B20 manganese silicide (space group P213, cubic) by rVV10 -> calculated band gap 0.00 eV; vs experiment: band gap 0 eV (a metal, no gap)
chalcopyrite copper aluminum selenide, r2SCAN-optimized structure by r2SCANh -> calculated band gap 2.20 eV; vs experiment: band gap 2.67 eV (chalcopyrite, 298 K)